DFT results

Compound, Case, Functional, Remark, Result
α-cristobalite SiO₂(101) slab with single (Q3) silanols at a coverage of 4.9 nm⁻², "O atom (in a molecule with no bond to the surface; bonded to H and C; accepting 2 H bonds from O, donating an H bond to O) of intact adsorbed BuOH, adsorption density 0.61 nm⁻²", HSE06 ΔSCF on r²SCAN+rVV10 geometries, "its lab check passed, but had no case like this", "O 1s core ionization energy (relative to the vacuum level of the surface with no adsorbate, calibrated using one experimental peak) 538.76 eV; O 1s core-level shift with respect to the substrate line 0.81 eV"
fluorinated (001)-oriented m-HfO₂ slab with 7.6 bridge-bonded F atoms per nm², -, r²SCAN ΔSCF on r²SCAN+rVV10 geometries, "its lab check passed, but had no case like this; one of several forms of this termination; the surface is metastable, as it has a lower form", "O 1s core ionization energy at an interior site around 5 Å deep (from the vacuum level, calibrated to one experimental peak) 536.44 eV"
"bare Si(100), with buckled dimers (p(2×2))", "O atom (in CHO2; bonded to C, and to Si of the surface) of reacted HCOOH (split into CHO2 (on Si) and H (on Si)), coverage 0.85 per nm²", r²SCAN ΔSCF on r²SCAN+rVV10 geometries, other products may be lower, "O 1s core ionization energy (relative to the vacuum level of the surface with no adsorbate, calibrated using one experimental peak) 537.72 eV"
bare MgO(100), "O atom (bonded to H and C, and to Mg of the surface; donating an H bond to O) of intact adsorbed EtOH, coverage 0.71 per nm²", PBEsol ΔSCF on r²SCAN+rVV10 geometries, -, "O 1s core ionization energy (relative to the vacuum level of the surface with no adsorbate, calibrated using one experimental peak) 537.35 eV; O 1s core-level shift with respect to the substrate line 3.31 eV"
bare (0001) surface of α-Al₂O₃, "surface O atom (bonded to 3 Al, and to Zr of the adsorbate; 0.1 Å below the adsorbate-free surface's top heavy atom; one of 2 alike) beside intact adsorbed ZrCp(NMe2)3, adsorption density 0.73 nm⁻²", PBEsol ΔSCF on r²SCAN+rVV10 geometries, "its lab check passed, but had no case like this; partly dissociated, with a bond stretched by over 18%; at best metastable, as a reacted form is lower", "O 1s core ionization energy (relative to the vacuum level of the surface with no adsorbate, calibrated using one experimental peak) 535.55 eV; O 1s core-level shift with respect to the substrate line 0.08 eV"
clean (1̄11) face of ZrO₂ in the monoclinic phase, "O atom (in ClMoO2; bonded to Mo, and to Zr of the surface; one of 2 alike) of the adsorbed product of the step MoO2Cl2 → MoO2Cl* + Cl*, adsorption density 0.75 nm⁻²", r²SCAN ΔSCF on r²SCAN+rVV10 geometries, "its lab check passed, but had no case like this; the product may have lower forms", "O 1s core ionization energy (relative to the vacuum level of the surface with no adsorbate, calibrated using one experimental peak) 536.27 eV; O 1s core-level shift with respect to the substrate line 1.12 eV; initial-state O 1s chemical shift referenced to the substrate signal 1.28 eV; O 1s core-level shift from the substrate line (final-state part only) -0.16 eV"
bare Mo(110) slab, "O atom (bonded to H and C, and to 2 Mo of the surface) of intact adsorbed EtOH, adsorption density 0.89 nm⁻²", r²SCAN ΔSCF on r²SCAN+rVV10 geometries, -, "O 1s binding energy (referenced to the Fermi level, calibrated to one measured line) 533.80 eV"
a-Al₂O₃ between tungsten (110) contacts, O atom (bonded to 1 Al at 1.77 Å and 1 W at 1.89 Å with an angle of 150°; 2.3 Å into the amorphous Al2O3 from the electrode's outer plane) in a stack, LAK ΔSCF on r²SCAN geometries, "atoms' shifts narrowly missed their lab check; one small model of the interface; the stack has a lower, rebuilt form; the oxide's binding energies are probably too high", "O 1s binding energy relative to the Fermi level, calibrated to one measured line 530.64 eV"
bare amorphous InGaZnO₄ substrate, "surface O atom (bonded to Ga, and to C of the adsorbate; 0.4 Å above the adsorbate-free surface's top heavy atom) beside intact adsorbed CoCp(CO)2, adsorption density 0.86 nm⁻²", r²SCAN ΔSCF on r²SCAN+rVV10 geometries, "its lab check passed, but had no case like this; one small patch, and a learned potential made the glass; a bond of the surface opens", "O 1s core ionization energy (relative to the vacuum level of the surface with no adsorbate, calibrated using one experimental peak) 537.41 eV; O 1s core-level shift with respect to the substrate line 1.37 eV; initial-state O 1s chemical shift referenced to the substrate signal 0.64 eV; O 1s core-level shift from the substrate line (final-state part only) 0.73 eV"
clean TiN(100), "O atom (bonded to H and C, and to Ti of the surface) of intact adsorbed tBuCOOH, adsorption density 0.86 nm⁻²", RPBE ΔSCF on r²SCAN+rVV10 geometries, "its lab check passed, but had no case like this; at best metastable, as a reacted form is lower", "O 1s binding energy (referenced to the Fermi level, calibrated to one measured line) 533.04 eV"
4H-SiC(0001):OH (all top Si atoms singly terminated), "O atom (bonded to C and Hf; accepting an H bond from O; one of 4 alike) of intact adsorbed Hf(OMe)4, adsorption density 1.02 nm⁻²", HSE06 ΔSCF on r²SCAN+rVV10 geometries, "its lab check passed, but had no case like this; an idealized termination", "O 1s core ionization energy (relative to the vacuum level of the surface with no adsorbate, calibrated using one experimental peak) 535.56 eV"
bare (0001) β-Si₃N₄, "O atom (bonded to O, and to Si of the surface) of intact adsorbed O2, adsorption density 0.67 nm⁻²", HSE06 ΔSCF on r²SCAN+rVV10 geometries, "its lab check passed, but had no case like this; the surface is metastable, as it has a lower form; at best metastable, as a reacted form is lower; less sure, as electrons probably drifted into a level that the hole pulls down", "O 1s core ionization energy (relative to the vacuum level of the surface with no adsorbate, calibrated using one experimental peak) 537.30 eV"
"p(2×2)-O/Ir(111) (0.25 ML, fcc hollow)", "O atom (in C2H5O; bonded to C, and to Ir of the surface) of reacted Si(OEt)4 (split into C6H15O3Si (on Ir and O) and C2H5O (on Ir)), adsorption density 0.98 nm⁻²", r²SCAN ΔSCF on r²SCAN+rVV10 geometries, "its lab check passed, but had no case like this; other products may be lower", "O 1s binding energy (referenced to the Fermi level, calibrated to one measured line) 529.55 eV"